crystal, case, functional, remark, Bader charge of the reacting Ti atom at the transition state [e], Bader charge of the reacting Ru atom at the transition state [e], Bader charge of the reacting C atom at the transition state [e]
clean TiN(100), "reaction Ru(tmm)(CO)3 → Ru(tmm)(CO)2* + CO* (Ru(tmm)(CO)3 = tricarbonyl(trimethylenemethane)ruthenium) at a full inhibitor layer of 1,2-ethanedithiol (bound by ethanedithiol → C2H5S2* + ½ H2; 3.4 per nm²), surface cell area 1.78 nm²", r2SCAN+rVV10, an unconfirmed saddle; the reference layer relaxed to a lower form, 1.87, 0.85, 1.08